Relaxed structures from a DFT study of these cases:
- a Si dangling bond (backed by three N) with added Br near the interface of Si3N4 on the polar faces of GaN
- a Si dangling bond (backed by three N) near the interface of Si3N4 on the polar faces of GaN

They can include metastable forms and reference structures, such as a clean host or a free molecule. Learned potentials proposed many of the starting structures, and made any amorphous part.

A periodic cell (BrGa75H20N146Si50), relaxed in r2SCAN:
292
Lattice="11.4786 0 0 -0.4415 11.4701 0 -0.2932 -0.2245 23.9293" pbc="T T T"
H 7.232 10.252 0.044
N 10.168 1.245 0.463
N 0.017 6.634 0.535
N 9.157 4.417 0.678
N 6.987 1.968 0.811
N 6.132 4.976 0.792
N 10.54 9.646 0.791
N 4.311 11.108 0.829
N 1.69 0.44 0.851
N 3.826 2.721 0.877
N 0.747 3.575 0.857
N 3.048 5.774 0.892
N 8.299 7.373 0.949
N 2.163 8.87 0.859
N 7.424 10.403 1.024
N 5.249 8.109 1.166
Ga 8.728 2.507 1.266
Ga 9.227 10.972 1.326
Ga 0.405 1.68 1.381
Ga 5.688 3.172 1.441
Ga 10.929 4.885 1.424
Ga 4.74 6.344 1.429
Ga 1.786 7.039 1.37
Ga 10.12 7.854 1.354
Ga 0.844 10.187 1.4
Ga 6.542 0.268 1.472
Ga 3.374 0.899 1.489
Ga 2.577 4.1 1.498
Ga 7.833 5.586 1.479
Ga 3.938 9.324 1.535
Ga 6.95 8.613 1.596
N 8.796 2.509 3.279
N 10.959 4.836 3.343
N 10.112 7.848 3.317
N 9.222 10.948 3.306
N 6.537 0.199 3.424
N 3.469 0.959 3.431
N 0.355 1.744 3.351
N 5.655 3.253 3.392
N 2.558 4 3.433
N 7.873 5.552 3.396
N 4.797 6.278 3.441
N 1.688 7.095 3.363
N 0.804 10.132 3.373
N 7.043 8.627 3.527
N 3.871 9.403 3.482
Ga 1.68 0.451 3.998
Ga 10.091 1.239 3.996
Ga 7.014 1.993 3.972
Ga 3.897 2.741 4.042
Ga 0.794 3.511 4.004
Ga 9.205 4.272 3.987
Ga 6.097 5.027 4.035
Ga 3.018 5.807 3.997
Ga -0.051 6.606 4.017
Ga 8.359 7.339 4.031
Ga 5.225 8.088 3.987
Ga 2.111 8.87 4.037
Ga 10.525 9.65 3.977
Ga 7.463 10.43 4.024
Ga 4.341 11.166 4.079
N 7.014 1.987 5.945
N 9.219 4.269 5.94
N 10.529 9.645 5.942
N 1.689 0.455 5.972
N 10.097 1.221 5.964
N 3.905 2.744 5.993
N 0.807 3.506 5.961
N 6.125 5.024 5.98
N 3.014 5.8 5.966
N -0.066 6.577 5.968
N 8.355 7.333 5.975
N 5.229 8.094 5.972
N 2.121 8.871 5.991
N 7.461 10.422 5.979
N 4.349 11.169 6.025
Ga 7.002 8.619 6.549
Ga 6.567 0.209 6.604
Ga 3.448 0.965 6.622
Ga 0.382 1.728 6.622
Ga 8.769 2.49 6.587
Ga 5.678 3.242 6.595
Ga 2.576 4.021 6.598
Ga 10.98 4.784 6.587
Ga 7.89 5.548 6.566
Ga 4.789 6.304 6.572
Ga 1.711 7.081 6.592
Ga 10.107 7.875 6.599
Ga 3.903 9.364 6.587
Ga 0.808 10.149 6.619
Ga 9.22 10.908 6.611
N 8.771 2.49 8.544
N 10.996 4.777 8.542
N 7.891 5.557 8.507
N 4.798 6.28 8.532
N 1.721 7.078 8.538
N 7.011 8.621 8.506
N 3.902 9.351 8.541
N 6.56 0.191 8.57
N 3.45 0.962 8.58
N 0.398 1.717 8.6
N 5.676 3.23 8.551
N 2.579 4.006 8.561
N 10.118 7.898 8.552
N 0.824 10.144 8.595
N 9.227 10.901 8.576
Ga 9.212 4.293 9.127
Ga 6.137 5.015 9.141
Ga -0.052 6.587 9.12
Ga 8.341 7.348 9.108
Ga 5.25 8.075 9.102
Ga 10.097 1.218 9.187
Ga 7.005 1.975 9.18
Ga 3.905 2.742 9.204
Ga 0.835 3.502 9.231
Ga 3.027 5.79 9.17
Ga 2.145 8.852 9.195
Ga 7.453 10.386 9.171
Ga 4.327 11.136 9.153
Ga 1.717 0.434 9.275
Ga 10.558 9.669 9.271
N -0.061 6.61 11.039
N 8.359 7.364 11.03
N 5.274 8.037 11.039
N 10.081 1.226 11.13
N 9.206 4.328 11.057
N 6.156 4.982 11.102
N 3.023 5.783 11.12
N 4.292 11.091 11.095
N 7.011 1.958 11.155
N 3.909 2.746 11.163
N 0.828 3.503 11.237
N 2.165 8.816 11.163
N 7.444 10.384 11.15
N 1.739 0.41 11.268
N 10.577 9.725 11.316
Ga 10.968 4.849 11.647
Ga 6.49 0.151 11.685
Ga 8.795 2.548 11.687
Ga 5.682 3.216 11.738
Ga 7.885 5.614 11.714
Ga 4.811 6.257 11.669
Ga 1.677 7.022 11.749
Ga 10.106 7.88 11.713
Ga 7.016 8.575 11.685
Ga 3.964 9.275 11.688
Ga 0.365 1.685 11.846
Ga 9.148 10.98 11.839
Ga 3.51 0.955 11.856
Ga 2.603 4.035 11.881
Ga 0.954 10.084 11.981
H 3.776 1.127 13.439
H 0.235 1.436 13.384
N 6.115 0.02 13.524
N 9.014 2.918 13.539
N 10.81 5.177 13.593
N 8.102 5.757 13.646
N 5.009 6.111 13.574
N 10.021 7.801 13.61
N 7.017 8.269 13.582
N 1.408 7.069 13.669
N 4.131 8.683 13.66
N 2.925 4.231 13.764
N 9.056 -0.035 13.922
N 5.582 3.149 13.867
H -0.002 4.502 13.993
H 4.282 9.631 14.038
N 1.673 9.733 13.992
H 6.546 3.43 14.088
Si 9.173 4.544 14.076
Si 8.431 7.411 14.142
Si -0.202 6.816 14.248
Si 5.532 7.61 14.188
Si 4.528 4.641 14.28
Si 2.484 8.216 14.34
H 0.406 2.549 14.411
Si 5.645 1.364 14.549
H 9.336 10.909 14.453
Si 6.978 11.189 14.572
Si 8.885 1.684 14.699
N 0.528 3.283 15.115
N 7.293 1.386 15.244
Si 2.127 3.841 15.223
Si 1.026 10.496 15.3
N 1.626 0.704 15.565
N 9.203 4.25 15.739
N 10.798 10.548 15.708
N 8.508 7.908 15.84
N 4.706 0.522 15.893
N 10.13 1.734 15.925
N 3.324 2.789 15.908
N 3.062 7.598 15.884
N 5.757 7.706 15.92
N 6.606 10.215 15.896
N 4.574 4.954 15.992
N -0.398 6.79 16.006
Si 10.615 3.378 16.162
Si -0.031 0.727 16.278
Si 3.09 1.202 16.313
N 1.813 5.173 16.318
H 9.042 5.028 16.368
Si 7.095 8.649 16.424
Si 3.257 5.987 16.532
Si 9.813 7.594 16.899
Si 4.424 7.978 16.907
Si 5.325 10.944 16.865
H 6.315 2.228 17.041
Si 4.403 3.541 17.012
N 1.401 9.824 16.959
Si 0.424 5.71 17.15
Si -0.28 10.13 17.339
N 4.208 9.619 17.429
N 11.038 4.175 17.593
N 5.593 2.5 17.712
H 6.771 6.088 17.8
N -0.028 0.276 18.018
N 2.647 1.305 17.969
N 3.944 6.664 18.019
N 10.322 8.9 17.977
Si 2.605 9.395 17.995
N 6.84 0.196 18.134
N 9.363 6.431 18.07
N 7.133 8.883 18.125
H 1.917 0.661 18.257
N 3.377 4.037 18.291
H 8.754 2.052 18.604
N 0.569 6.739 18.576
Si 7.871 6.019 18.776
Si 7.424 10.468 18.858
Si 2.633 2.676 18.995
Si 9.993 3.872 19.013
Si 5.881 1.338 19.101
N 9.647 2.18 19.075
N 8.285 4.424 19.281
Si 3.91 5.363 19.252
Si 10.426 0.698 19.428
Si 10.526 6.501 19.365
N 2.109 8.827 19.523
N 9.038 10.713 19.464
Si 6.524 8.274 19.677
Si 10.11 9.295 19.682
N 4.933 0.016 19.896
N 1.21 2.946 19.956
N 5.367 4.699 20.016
N 10.846 4.947 20.048
Si 1.576 7.165 19.962
N 4.886 8.436 20.039
N 3.737 2.296 20.216
N 2.431 5.669 20.192
N 7.425 6.93 20.202
H 4.167 7.761 20.18
N 9.868 7.756 20.315
N 6.732 9.907 20.31
N 6.427 2.386 20.39
Si 7.062 3.999 20.38
N 2.107 0.29 20.558
Si 1.004 4.568 20.597
N -0.055 9.857 20.711
Si 4.922 3.237 20.839
Si 4.88 9.988 20.797
Si 1.696 10.055 20.773
Si 3.734 0.716 20.856
Si 1.109 1.576 21.104
N 10.981 0.931 21.162
H -0.431 10.689 21.19
N 0.693 7.308 21.543
Si 8.651 7.396 21.472
H 0.177 8.189 21.498
N 3.178 9.959 21.741
Si 7.309 10.176 21.933
N 7.316 4.309 22.13
N 8.387 0.345 22.164
N 0.71 4.805 22.304
N 9.5 6.031 22.349
N 8.236 8.806 22.293
Br 5.145 6.696 22.419
N 5.586 10.31 22.392
H 7.58 0.864 22.531
N 4.073 0.953 22.512
Si 9.806 1.28 22.538
N 10.097 3.041 22.527
N 4.549 3.589 22.461
N 1.662 2.309 22.563
Si -0.202 6.22 22.66
Si 8.931 4.4 22.832
Si 5.781 4.673 23
Si 4.084 10.855 23.029
Si 3.409 2.402 23.096
Si 0.356 3.35 23.075
H 10.177 9.406 23.699
H 1.962 8.645 23.77
H 7.913 7.289 23.871

A periodic cell (BrGa75H20N146Si50, charge +2), relaxed in r2SCAN:
292
Lattice="11.4786 0 0 -0.4415 11.4701 0 -0.2932 -0.2245 23.9293" pbc="T T T"
H 7.246 10.261 0.004
N 10.164 1.23 0.449
N 0.02 6.611 0.541
N 9.158 4.401 0.681
N 1.693 0.413 0.817
N 6.987 1.958 0.784
N 6.14 4.962 0.829
N 2.169 8.817 0.8
N 10.546 9.619 0.771
N 4.321 11.068 0.802
N 3.819 2.699 0.884
N 0.737 3.554 0.854
N 3.044 5.726 0.868
N 8.321 7.328 0.927
N 5.29 7.929 0.856
N 7.418 10.373 0.992
Ga 8.737 2.482 1.266
Ga 9.239 10.953 1.31
Ga 0.405 1.651 1.368
Ga 10.931 4.861 1.436
Ga 1.777 6.995 1.367
Ga 10.147 7.833 1.36
Ga 3.918 9.291 1.434
Ga 0.848 10.163 1.374
Ga 6.551 0.253 1.454
Ga 3.364 0.869 1.481
Ga 5.675 3.107 1.472
Ga 2.547 4.056 1.511
Ga 7.867 5.553 1.513
Ga 4.704 6.165 1.531
Ga 7.027 8.584 1.543
N 0.361 1.713 3.335
N 8.796 2.484 3.269
N 10.961 4.811 3.346
N 1.693 7.058 3.344
N 10.108 7.826 3.309
N 0.826 10.097 3.342
N 9.225 10.914 3.283
N 6.546 0.175 3.395
N 3.478 0.917 3.413
N 5.654 3.229 3.398
N 2.563 3.973 3.435
N 7.875 5.527 3.408
N 4.806 6.271 3.441
N 7 8.582 3.441
N 3.929 9.319 3.357
Ga 1.683 0.42 3.996
Ga 10.094 1.21 3.991
Ga 7.023 1.965 3.984
Ga 0.792 3.478 4.013
Ga 9.214 4.24 4.003
Ga 3.002 5.774 4.025
Ga -0.053 6.581 4.022
Ga 8.358 7.317 4.027
Ga 2.131 8.833 4.003
Ga 10.54 9.627 3.971
Ga 7.465 10.401 4.001
Ga 4.355 11.121 4.039
Ga 3.895 2.702 4.052
Ga 6.112 4.992 4.06
Ga 5.236 8.057 4.062
N 10.098 1.2 5.949
N 7.015 1.962 5.939
N 9.219 4.25 5.941
N 2.142 8.851 5.948
N 10.537 9.626 5.924
N 7.463 10.388 5.945
N 1.693 0.432 5.956
N 3.908 2.717 5.989
N 0.809 3.483 5.958
N 6.123 5.005 5.981
N 3.021 5.778 5.966
N -0.062 6.559 5.961
N 8.349 7.323 5.956
N 5.235 8.072 5.985
N 4.352 11.13 5.979
Ga 6.568 0.18 6.593
Ga 3.454 0.935 6.616
Ga 0.384 1.704 6.624
Ga 8.772 2.467 6.594
Ga 5.679 3.215 6.606
Ga 2.576 3.993 6.61
Ga 10.984 4.765 6.595
Ga 7.894 5.532 6.573
Ga 4.79 6.276 6.601
Ga 1.714 7.067 6.593
Ga 10.11 7.859 6.597
Ga 7.013 8.604 6.574
Ga 3.902 9.348 6.604
Ga 0.818 10.126 6.61
Ga 9.224 10.887 6.604
N 8.772 2.477 8.541
N 10.999 4.766 8.54
N 7.892 5.547 8.503
N 4.799 6.268 8.54
N 1.724 7.068 8.529
N 10.118 7.885 8.541
N 7.012 8.61 8.51
N 3.903 9.338 8.539
N 6.56 0.175 8.552
N 3.456 0.944 8.566
N 0.4 1.702 8.592
N 5.677 3.217 8.55
N 2.582 3.992 8.56
N 0.829 10.126 8.578
N 9.226 10.888 8.562
Ga 9.214 4.282 9.131
Ga -0.05 6.576 9.122
Ga 8.345 7.336 9.117
Ga 5.251 8.063 9.116
Ga 10.099 1.205 9.189
Ga 7.007 1.959 9.183
Ga 3.906 2.726 9.209
Ga 0.836 3.488 9.237
Ga 6.141 5 9.152
Ga 3.024 5.777 9.18
Ga 2.145 8.839 9.203
Ga 7.455 10.379 9.178
Ga 4.331 11.125 9.161
Ga 1.72 0.419 9.271
Ga 10.559 9.658 9.267
N -0.059 6.607 11.037
N 8.359 7.361 11.031
N 5.273 8.034 11.043
N 10.081 1.222 11.129
N 9.206 4.326 11.056
N 6.155 4.977 11.106
N 3.021 5.778 11.123
N 7.443 10.383 11.15
N 4.294 11.087 11.096
N 7.011 1.952 11.154
N 3.908 2.739 11.164
N 0.828 3.499 11.236
N 2.165 8.81 11.163
N 1.737 0.405 11.256
N 10.576 9.721 11.305
Ga 10.968 4.846 11.65
Ga 6.489 0.149 11.696
Ga 8.796 2.546 11.69
Ga 5.68 3.21 11.742
Ga 7.884 5.611 11.717
Ga 4.811 6.253 11.673
Ga 10.107 7.878 11.713
Ga 7.016 8.574 11.687
Ga 3.962 9.273 11.692
Ga 0.366 1.68 11.846
Ga 1.677 7.017 11.756
Ga 9.149 10.978 11.84
Ga 3.504 0.948 11.861
Ga 2.603 4.029 11.888
Ga 0.951 10.082 11.976
H 3.747 1.118 13.441
H 0.243 1.44 13.387
N 6.113 0.031 13.535
N 9.014 2.926 13.54
N 10.81 5.185 13.595
N 8.1 5.766 13.646
N 5.008 6.121 13.576
N 10.021 7.81 13.612
N 7.016 8.282 13.585
N 1.41 7.079 13.676
N 4.128 8.693 13.663
N 2.924 4.239 13.772
N 9.056 -0.026 13.925
N 5.581 3.158 13.875
H -0.001 4.511 13.996
H 4.283 9.643 14.036
N 1.668 9.749 13.988
H 6.545 3.443 14.089
Si 9.17 4.552 14.076
Si 8.429 7.42 14.14
Si -0.204 6.825 14.248
Si 5.531 7.621 14.184
Si 4.527 4.653 14.284
Si 2.478 8.235 14.34
H 0.408 2.57 14.422
H 9.338 10.919 14.456
Si 5.657 1.38 14.561
Si 6.98 11.199 14.579
Si 8.887 1.694 14.701
N 0.53 3.299 15.132
Si 2.128 3.858 15.234
N 7.298 1.396 15.256
Si 1.026 10.519 15.294
N 1.634 0.725 15.576
N 9.197 4.265 15.741
N 10.798 10.575 15.704
N 8.505 7.921 15.841
N 4.712 0.546 15.911
N 10.128 1.753 15.933
N 3.329 2.814 15.929
N 3.051 7.631 15.902
N 5.754 7.72 15.92
N 6.609 10.232 15.914
N 4.573 4.983 15.999
N -0.4 6.803 16.012
Si 10.609 3.397 16.167
Si -0.027 0.752 16.276
Si 3.096 1.223 16.324
N 1.816 5.189 16.338
H 9.034 5.049 16.36
Si 7.093 8.66 16.423
Si 3.255 6.014 16.536
Si 9.811 7.612 16.895
Si 4.428 8.005 16.904
Si 5.328 10.966 16.874
H 6.327 2.265 17.049
Si 4.411 3.572 17.018
N 1.396 9.844 16.956
Si 0.42 5.727 17.153
Si -0.284 10.152 17.331
N 4.218 9.634 17.464
N 11.026 4.198 17.603
N 5.613 2.544 17.729
H 6.749 6.121 17.831
N -0.032 0.296 18.02
N 2.659 1.332 17.987
N 3.944 6.698 18.032
N 10.321 8.919 17.974
Si 2.597 9.389 17.977
N 6.849 0.222 18.147
N 9.351 6.459 18.078
N 7.123 8.887 18.133
H 1.933 0.683 18.275
N 3.4 4.067 18.314
H 8.774 2.069 18.538
N 0.561 6.757 18.587
Si 7.866 6.052 18.787
Si 7.424 10.479 18.856
Si 2.626 2.71 18.996
Si 9.984 3.892 19.017
Si 5.901 1.376 19.104
N 9.627 2.2 19.08
N 8.271 4.459 19.306
Si 3.891 5.412 19.261
Si 10.417 0.718 19.414
Si 10.515 6.522 19.365
N 2.121 8.841 19.526
N 9.033 10.727 19.473
Si 6.517 8.282 19.68
Si 10.115 9.316 19.672
N 4.947 0.064 19.909
N 1.194 2.972 19.952
Si 1.561 7.19 19.969
H 4.086 7.842 20.031
N 5.335 4.82 20.129
N 10.829 4.97 20.06
N 2.422 5.699 20.211
N 7.412 6.944 20.239
N 4.9 8.405 20.15
N 3.702 2.354 20.258
N 9.868 7.781 20.321
N 6.721 9.917 20.309
N 6.39 2.46 20.406
Si 7.031 4.064 20.383
N 2.113 0.318 20.56
Si 0.99 4.589 20.594
N -0.048 9.878 20.705
Si 4.884 10.02 20.792
Si 1.697 10.082 20.761
Si 3.734 0.76 20.852
Si 4.891 3.301 20.852
Si 1.103 1.598 21.09
N 10.976 0.952 21.155
H -0.427 10.707 21.185
Si 8.656 7.428 21.472
H 0.172 8.215 21.52
N 0.69 7.335 21.565
N 3.181 9.997 21.737
Si 7.316 10.202 21.916
N 8.377 0.371 22.146
N 7.293 4.375 22.163
N 0.705 4.816 22.307
N 8.226 8.827 22.307
N 9.496 6.053 22.363
N 5.592 10.341 22.394
H 7.57 0.885 22.519
N 4.09 0.999 22.513
Si 9.804 1.29 22.517
N 10.084 3.056 22.527
N 4.519 3.656 22.492
N 1.652 2.322 22.561
Si -0.202 6.231 22.659
Si 8.946 4.424 22.845
Br 5.095 7.215 22.899
Si 4.087 10.893 23.002
Si 3.374 2.413 23.103
Si 0.346 3.36 23.07
Si 5.825 4.552 23.076
H 1.912 8.58 23.708
H 10.173 9.376 23.679
H 7.991 7.205 23.843

A periodic cell (BrGa75H20N146Si50, charge +1, net moment 1 μB), relaxed in r2SCAN:
292
Lattice="11.4786 0 0 -0.4415 11.4701 0 -0.2932 -0.2245 23.9293" pbc="T T T"
H 7.233 10.264 0.024
N 10.166 1.239 0.457
N 0.018 6.624 0.537
N 9.157 4.409 0.679
N 1.689 0.428 0.837
N 6.989 1.958 0.801
N 6.134 4.962 0.81
N 2.162 8.848 0.833
N 10.539 9.633 0.781
N 4.314 11.092 0.816
N 3.824 2.712 0.878
N 0.741 3.565 0.855
N 3.041 5.751 0.883
N 8.308 7.351 0.937
N 7.422 10.392 1.008
N 5.257 8.051 1.143
Ga 8.732 2.496 1.263
Ga 9.234 10.969 1.317
Ga 0.403 1.669 1.374
Ga 5.686 3.144 1.446
Ga 10.928 4.873 1.427
Ga 1.778 7.018 1.368
Ga 10.134 7.842 1.354
Ga 0.839 10.179 1.387
Ga 6.545 0.262 1.467
Ga 3.367 0.892 1.482
Ga 2.56 4.076 1.501
Ga 7.845 5.566 1.492
Ga 4.726 6.237 1.469
Ga 3.904 9.336 1.503
Ga 7.014 8.61 1.58
N 0.357 1.73 3.343
N 8.796 2.498 3.274
N 10.96 4.825 3.343
N 10.108 7.839 3.312
N 9.222 10.932 3.295
N 6.54 0.188 3.413
N 3.473 0.939 3.421
N 5.654 3.243 3.391
N 2.561 3.988 3.433
N 7.873 5.542 3.401
N 4.802 6.283 3.436
N 1.689 7.08 3.353
N 3.9 9.363 3.432
N 0.814 10.116 3.359
N 7.018 8.607 3.49
Ga 1.68 0.439 3.997
Ga 10.092 1.227 3.994
Ga 7.017 1.984 3.976
Ga 3.897 2.723 4.045
Ga 0.793 3.497 4.008
Ga 9.209 4.257 3.994
Ga 6.104 5.011 4.044
Ga 3.01 5.793 4.006
Ga -0.054 6.594 4.019
Ga 8.359 7.326 4.031
Ga 2.116 8.852 4.025
Ga 10.531 9.64 3.974
Ga 7.464 10.421 4.017
Ga 5.23 8.072 4.05
Ga 4.348 11.15 4.065
N 7.014 1.976 5.941
N 9.218 4.261 5.939
N 10.532 9.637 5.933
N 1.69 0.445 5.964
N 10.097 1.212 5.957
N 3.906 2.732 5.989
N 0.808 3.497 5.959
N 6.123 5.017 5.978
N 3.018 5.791 5.963
N -0.065 6.57 5.964
N 8.35 7.33 5.966
N 5.232 8.084 5.99
N 2.131 8.863 5.972
N 7.461 10.406 5.965
N 4.35 11.151 6.005
Ga 6.567 0.197 6.601
Ga 3.449 0.953 6.62
Ga 0.382 1.718 6.623
Ga 8.77 2.48 6.59
Ga 5.678 3.23 6.599
Ga 2.575 4.008 6.602
Ga 10.981 4.776 6.59
Ga 7.891 5.54 6.569
Ga 4.788 6.288 6.592
Ga 1.712 7.075 6.593
Ga 10.108 7.868 6.599
Ga 7.01 8.614 6.569
Ga 3.9 9.359 6.603
Ga 0.812 10.139 6.616
Ga 9.223 10.9 6.609
N 8.771 2.485 8.542
N 5.676 3.225 8.549
N 10.997 4.772 8.54
N 7.891 5.553 8.504
N 4.798 6.274 8.538
N 1.722 7.074 8.533
N 10.117 7.892 8.547
N 7.012 8.616 8.512
N 3.902 9.346 8.543
N 6.559 0.184 8.561
N 3.453 0.954 8.573
N 0.398 1.711 8.595
N 2.58 4.001 8.559
N 0.826 10.136 8.586
N 9.226 10.895 8.57
Ga 9.212 4.289 9.129
Ga 6.139 5.008 9.149
Ga -0.052 6.582 9.121
Ga 8.344 7.342 9.114
Ga 5.25 8.07 9.112
Ga 10.098 1.213 9.188
Ga 7.006 1.968 9.182
Ga 3.905 2.735 9.206
Ga 0.836 3.496 9.234
Ga 3.024 5.784 9.177
Ga 2.144 8.846 9.201
Ga 7.454 10.384 9.178
Ga 4.328 11.133 9.16
Ga 1.718 0.427 9.274
Ga 10.558 9.664 9.271
N -0.06 6.609 11.037
N 8.359 7.362 11.031
N 5.273 8.036 11.043
N 10.081 1.225 11.129
N 9.206 4.328 11.055
N 6.156 4.98 11.105
N 3.022 5.781 11.121
N 4.293 11.09 11.097
N 7.011 1.956 11.154
N 3.908 2.742 11.163
N 0.828 3.501 11.235
N 2.165 8.813 11.163
N 7.443 10.384 11.152
N 1.737 0.407 11.26
N 10.576 9.724 11.311
Ga 10.968 4.848 11.649
Ga 6.489 0.152 11.691
Ga 8.795 2.548 11.688
Ga 5.681 3.213 11.741
Ga 7.884 5.613 11.717
Ga 4.811 6.256 11.672
Ga 10.106 7.879 11.714
Ga 7.016 8.575 11.687
Ga 3.963 9.275 11.692
Ga 0.366 1.682 11.845
Ga 1.677 7.02 11.753
Ga 9.148 10.98 11.842
Ga 3.505 0.952 11.859
Ga 2.603 4.032 11.885
Ga 0.953 10.083 11.981
H 3.749 1.119 13.438
H 0.24 1.436 13.384
N 6.115 0.031 13.53
N 9.015 2.922 13.539
N 10.81 5.181 13.593
N 8.102 5.761 13.647
N 5.009 6.116 13.575
N 10.021 7.805 13.611
N 7.017 8.275 13.583
N 1.409 7.074 13.671
N 4.13 8.689 13.661
N 2.925 4.236 13.767
N 9.058 -0.03 13.923
N 5.582 3.153 13.871
H -0.001 4.506 13.994
H 4.282 9.637 14.039
N 1.67 9.74 13.989
H 6.546 3.438 14.087
Si 9.173 4.548 14.076
Si 8.431 7.415 14.142
Si -0.203 6.82 14.248
Si 5.531 7.616 14.188
Si 4.527 4.647 14.282
Si 2.482 8.224 14.34
H 0.408 2.558 14.416
H 9.338 10.914 14.455
Si 5.657 1.375 14.559
Si 6.98 11.195 14.575
Si 8.889 1.689 14.7
N 0.53 3.29 15.122
Si 2.128 3.849 15.228
N 7.299 1.392 15.252
Si 1.027 10.506 15.297
N 1.631 0.713 15.57
N 9.201 4.256 15.74
N 10.799 10.56 15.706
N 8.508 7.914 15.84
N 4.711 0.536 15.901
N 10.132 1.743 15.929
N 3.327 2.801 15.916
N 3.059 7.611 15.889
N 5.756 7.714 15.921
N 6.607 10.224 15.902
N 4.574 4.967 15.995
N -0.399 6.796 16.008
Si 10.614 3.386 16.165
Si -0.027 0.737 16.277
Si 3.094 1.212 16.318
N 1.814 5.181 16.326
H 9.039 5.036 16.365
Si 7.095 8.655 16.423
Si 3.256 6 16.532
Si 9.812 7.602 16.898
Si 4.425 7.991 16.905
Si 5.327 10.955 16.868
H 6.322 2.248 17.048
Si 4.407 3.556 17.014
N 1.4 9.832 16.957
Si 0.423 5.718 17.151
Si -0.28 10.139 17.335
N 4.211 9.629 17.438
N 11.034 4.185 17.598
N 5.602 2.522 17.721
H 6.761 6.101 17.811
N -0.028 0.284 18.019
N 2.655 1.317 17.977
N 3.942 6.679 18.023
N 10.322 8.908 17.976
Si 2.603 9.397 17.989
N 6.843 0.209 18.139
N 9.357 6.442 18.073
N 7.132 8.888 18.127
H 1.924 0.672 18.263
N 3.387 4.051 18.3
H 8.763 2.06 18.576
N 0.565 6.747 18.58
Si 7.868 6.033 18.78
Si 7.425 10.476 18.856
Si 2.631 2.691 18.996
Si 9.989 3.881 19.015
Si 5.89 1.356 19.104
N 9.64 2.189 19.077
N 8.28 4.439 19.293
Si 3.902 5.385 19.255
Si 10.424 0.707 19.421
Si 10.521 6.51 19.364
N 2.111 8.836 19.524
N 9.037 10.72 19.468
Si 6.521 8.281 19.674
Si 10.112 9.304 19.678
N 4.94 0.037 19.904
N 1.204 2.957 19.954
Si 1.57 7.178 19.963
N 5.353 4.755 20.07
N 10.839 4.957 20.053
N 4.889 8.435 20.061
N 3.724 2.324 20.235
N 2.428 5.684 20.2
N 7.418 6.939 20.214
H 4.145 7.779 20.156
N 9.867 7.766 20.317
N 6.727 9.915 20.308
N 6.411 2.418 20.398
Si 7.053 4.026 20.387
N 2.111 0.302 20.56
Si 1 4.578 20.595
N -0.053 9.867 20.711
Si 4.91 3.266 20.85
Si 4.882 9.999 20.792
Si 1.696 10.066 20.77
Si 3.735 0.739 20.853
Si 1.108 1.586 21.098
N 10.979 0.94 21.159
H -0.431 10.697 21.19
Si 8.651 7.409 21.47
H 0.174 8.201 21.507
N 0.692 7.32 21.552
N 3.177 9.967 21.743
Si 7.312 10.184 21.924
N 7.305 4.335 22.145
N 8.381 0.353 22.159
N 0.707 4.81 22.305
N 8.232 8.813 22.3
N 9.496 6.04 22.356
N 5.587 10.308 22.397
H 7.575 0.872 22.526
N 4.081 0.97 22.512
Si 9.804 1.284 22.525
N 10.09 3.046 22.527
N 4.538 3.619 22.477
N 1.659 2.315 22.563
Br 5.171 6.794 22.556
Si -0.204 6.224 22.655
Si 8.932 4.409 22.834
Si 5.786 4.669 23.019
Si 4.083 10.868 23.013
Si 3.399 2.411 23.095
Si 0.351 3.353 23.07
H 1.94 8.62 23.742
H 10.171 9.392 23.689
H 7.944 7.253 23.856
